Computed values

At the DFT-r2SCAN level, Na$_{3}$Sr$_{2}$CaSb$_{2}$Bi(010) (Amm2) (thickness t = 7.0 Å) shows a conduction band minimum below the vacuum level of 2.41 eV.